Compound & Symmetry & Case & Method & Remark & Result \\
\hline
molybdenum ditelluride & - & nanosheet, uniaxial ε = +2.4% along the shortest lattice translation & MACE-MPA-0 (machine-learned potential) & - & energy relative to the unstrained cell 5.314 meV/atom; uniaxial stress, positive in tension 1.937 N/m \\
cubic SrSnO3 & Pm-3m & +1% uniaxial strain along [111] & PBE & - & energy relative to the unstrained cell 0.792 meV/atom; uniaxial stress, positive in tension 1.989 GPa \\
GeSi3Ti4 & Pmmm, #47 & under biaxial strain of -2% in the (010) plane & PET-OMat-S (machine-learned potential) & - & energy relative to the unstrained cell 9.647 meV/atom; mean in-plane stress, positive in tension -5.189 GPa \\
In2AlAs2Sb & P3m1 & -2.4% biaxial strain in the (0001) plane & MACE-MPA-0 (machine-learned potential) & - & energy relative to the unstrained cell 9.959 meV/atom; mean in-plane stress, positive in tension -2.299 GPa \\
BaTiTe3 & P63/mmc & +1% biaxial strain in the (0001) plane & PET-MAD-S 1.6 (machine-learned potential) & - & energy relative to the unstrained cell 1.464 meV/atom; mean in-plane stress, positive in tension 0.718 GPa \\
Ge13Sn & Cm, #8 & under biaxial strain of -3% in the (010) plane & PBE & - & energy relative to the unstrained cell 19.48 meV/atom; mean in-plane stress, positive in tension -4.298 GPa \\
InGaAl2O6 & R3 & +2% biaxial strain in the (0001) plane & SevenNet-l3i5+D3(BJ) (machine-learned potential) & - & energy relative to the unstrained cell 10.93 meV/atom; mean in-plane stress, positive in tension 8.617 GPa \\
titanium dioxide & P3221, #154 & [1-100] axis strained by +1.6%, remaining dimensions unchanged & PBEsol & - & energy relative to the unstrained cell 1.279 meV/atom; uniaxial stress, positive in tension 1.608 GPa \\
Se8Sn3Zr & P-3m1, #164 & [1-100] axis strained by +3%, remaining dimensions unchanged & SevenNet-l3i5+D3(BJ) (machine-learned potential) & - & energy relative to the unstrained cell 5.603 meV/atom; uniaxial stress, positive in tension 2.237 GPa \\
AsFe4P & P4mm, #99 & under biaxial strain of -1.2% in the (001) plane & PBEsol & doubtful & energy relative to the unstrained cell 2.887 meV/atom \\
AlAs5In4 & I-4m2, #119 & [100] axis strained by -2.4%, remaining dimensions unchanged & PBE+D3 & - & energy relative to the unstrained cell 5.046 meV/atom; uniaxial stress, positive in tension -2.474 GPa \\
CrN2Nb & P4/mmm, #123 & uniaxial [100] strain of -1.5% & PBEsol & doubtful & energy relative to the unstrained cell 2.851 meV/atom \\
Mg6O7Zn & R-3m, #166 & under biaxial strain of -1.2% in the (0001) plane & PET-MAD-S 1.6+D3(BJ) (machine-learned potential) & - & energy relative to the unstrained cell 3.391 meV/atom; mean in-plane stress, positive in tension -5.063 GPa \\
CuNi & C2/m, #12 & uniaxial [010] strain of -2.4% & CHGNet 0.3.0 (machine-learned potential) & - & energy relative to the unstrained cell 3.368 meV/atom; uniaxial stress, positive in tension -4.032 GPa \\
delta′-dititanium nitride & - & under biaxial strain of -1% in the (001) plane & PET-OMAD-S (machine-learned potential) & - & energy relative to the unstrained cell 3.326 meV/atom; mean in-plane stress, positive in tension -4.457 GPa \\
Ge2HfSi2Ti & F222, #22 & uniaxial [100] strain of -1% & PBEsol & doubtful & energy relative to the unstrained cell 1.257 meV/atom \\
As2Se3V3 & P-62m, #189 & +1.5% shear, axes [0001] and [1-100] & PET-OMat-S (machine-learned potential) & not the ground state & energy relative to the unstrained cell 0.183 meV/atom; shear stress 0.192 GPa \\
Hf3O8Zr & P-42m, #111 & under biaxial strain of -0.5% in the (001) plane & PBEsol & - & energy relative to the unstrained cell 1.165 meV/atom; mean in-plane stress, positive in tension -3.064 GPa \\
CN4Ti5 & R-3m, #166 & (0001) plane strained biaxially by +2%, remaining dimensions unchanged & GFN1-xTB (tight binding) & - & energy relative to the unstrained cell 14.14 meV/atom; mean in-plane stress, positive in tension 10.08 GPa \\
GaAlAsSb & R3m & +2.4% biaxial strain in the (0001) plane, other dimensions held & LDA & - & energy relative to the unstrained cell 12.59 meV/atom; mean in-plane stress, positive in tension 3.246 GPa \\
Sn3Si5 & Cmm2 & +1% uniaxial strain along [100] & PBEsol & - & energy relative to the unstrained cell 0.721 meV/atom; uniaxial stress, positive in tension 1.009 GPa \\
AuCu3Sn4 & P2/m, #10 & uniaxial [100] strain of -1.5% & SevenNet-l3i5 (machine-learned potential) & - & energy relative to the unstrained cell 1.172 meV/atom; uniaxial stress, positive in tension -1.234 GPa \\
N2SZr2 & P63/mmc, #194 & uniaxial [1-100] strain of +3% & PET-MAD-S 1.6 (machine-learned potential) & - & energy relative to the unstrained cell 6.033 meV/atom; uniaxial stress, positive in tension 4.577 GPa \\
strontium aluminum niobate & P4/mmm, #123 & under biaxial strain of -2% in the (100) plane & SevenNet-l3i5 (machine-learned potential) & - & energy relative to the unstrained cell 10.38 meV/atom; mean in-plane stress, positive in tension -6.881 GPa \\